With r2SCAN+rVV10, we obtain for GaHf2Sb3 (space group P-4m2, No. 115) (wavelength: 633, thickness: 10) a least plasma energy over polarisations of 2.13 eV, a ratio of the second-greatest to the greatest of the three principal plasma energies of 1, a reflectance at 633 nm of 44 %, a plasmonic quality −ε1/ε2 at 633 nm of 0.00, a lightness L* of 72 and a redness a* of 2.
With r2SCAN+rVV10, we obtain for TaInSe2 (space group P-6m2, No. 187) (wavelength: 633, thickness: 10) a least plasma energy over polarisations of 2.94 eV, a ratio of the second-greatest to the greatest of the three principal plasma energies of 1, a reflectance at 633 nm of 45 %, a plasmonic quality −ε1/ε2 at 633 nm of 0.00, a lightness L* of 68 and a redness a* of 5.